1. amorphous InGaZnO_x (In/Ga/Zn molar ratio 1/4/1), Ga atom (neighbours O at 1.83, 1.83, 1.86 and 1.92 Å; nearest metal Ga at 2.74 Å; 2.32 Å from the defect) at an O vacancy (charge +2; the missing O was bonded to 2 Ga and 1 Zn; nearest metals Ga at 2.3 Å, Zn at 2.4 Å, Ga at 2.6 Å, Ga at 3.5 Å and Ga at 3.6 Å): r2SCAN ΔSCF (remark: not checked against measurements; a learned potential made the glass; without the cell's charged background, about 0.2 eV higher per unit of positive charge) E_B(Ga 2p) − ⟨E_B(Ga 2p, defect-free film)⟩ 0.39 eV
2. amorphous InGaZnO_x (In/Ga/Zn molar ratio 1/1/2), Ga atom (neighbours O at 1.79, 1.85, 1.86 and 1.90 Å; nearest metal In at 2.99 Å; 2.53 Å from the defect) at interstitial H (charge +1; as a hydroxyl; nearest metals Ga at 2.5 Å, In at 2.7 Å, Zn at 2.7 Å, Zn at 2.7 Å and Zn at 2.9 Å): r2SCAN ΔSCF (remark: not checked against measurements; a learned potential made the glass; without the cell's charged background, about 0.2 eV higher per unit of positive charge) E_B(Ga 2p) − ⟨E_B(Ga 2p, defect-free film)⟩ 0.41 eV
3. amorphous ternary oxide containing gallium and zinc in a mole ratio of 2 to 1, Ga atom (with a share of the trapped electrons; neighbours O at 1.85, 1.86 and 1.93 Å; nearest metal Ga at 2.47 Å; 4.62 Å from the defect) at interstitial H (charge -1; as a hydroxyl; nearest metals Ga at 2.5 Å, Ga at 2.7 Å, Ga at 3.1 Å, Ga at 3.3 Å and Ga at 3.3 Å): LAK ΔSCF on r2SCAN geometries (remark: not checked against measurements; a learned potential made the glass; metals trap two of the electrons; includes a lasting rearrangement of the glass; without the cell's charged background, about 0.2 eV higher per unit of positive charge) E_B(Ga 2p) − ⟨E_B(Ga 2p, defect-free film)⟩ -0.28 eV